Computed values

MACE-MPA-0 (machine-learned potential) predicts that CaNiPdGeSi (Pma2) (2 + 2 superlattice) has a bulk modulus of 93 GPa.
GGA-PBEsol gives Pd₃Se (Cmcm, #63) a density of states within about 0.4 eV of the Fermi level of 0.619 states/eV per atom and a highest zone-centre vibration of the computed cell of 264.6 cm⁻¹.
PET-MAD-S 1.6 (machine-learned potential) predicts that NbPd (P4/nmm, #129) has an elastic constant C44 of 70.42 GPa, a highest zone-centre vibration of the computed cell of 229.4 cm⁻¹ and a Poisson's ratio (Hill average) of 0.413.
GGA-PBEsol predicts that Mn₂Co₂SiGe (P6̄m2, #187) (1 + 1 superlattice) has a bulk modulus of 206 GPa.